DFT results

[r2SCAN+rVV10] dimerized Si(100)-(2×1) with one terminal Si-H bond per dimer atom, etch step (*Si)2(*SiH)Si• + Cl2(g) → (*Si)2(*SiH)SiCl + Cl(g) (the dangling bond taking Cl from Cl2), 1.18 nm² cell (remark: without the halogen atom's spin-orbit coupling): zero-point correction to the transition-state energy (relative to the separated reactants) = 0.00 eV, zero-point correction to the adsorption energy before reaction = 0.01 eV